DFT results

formula & symmetry & case & functional & result & measured \\
\hline
cubic BAs & F-43m & - & PBE & a-axis lattice constant 4.816 Å & a = 4.777 Å \\
WRe$_{2}$O$_{9}$ & P4/mmm, tetragonal & nitrogen atom occupying an oxygen lattice site (site 1 of 4), 5.56% N doping & r2SCAN & a-axis lattice constant 3.781 Å; unit cell dimension c 11.41 Å; average distance from the dopant site to its 2 nearest neighbors 1.868 Å; relative change in mean atomic volume 0.757 % & - \\
ordered Ga$_{1.5}$Al$_{0.5}$O$_{3}$ & R3, rhombohedral & tin atom occupying a gallium lattice site (site 1 of 3), sublattice concentration 1/12 & r2SCAN & a-axis lattice constant 4.987 Å; unit cell dimension c 13.40 Å; average distance from the dopant site to its 6 nearest neighbors 2.131 Å; relative change in mean atomic volume 2.963 % & - \\
Au$_{2}$CuSn$_{3}$ & P$\bar{3}$m1, trigonal & antimony atom occupying a tin lattice site (site 1 of 3), 16.7% Sb doping & PBE & a-axis lattice constant 4.356 Å; unit cell dimension c 16.35 Å; average distance from the dopant site to its 6 nearest neighbors 2.845 Å; relative change in mean atomic volume 0.534 % & - \\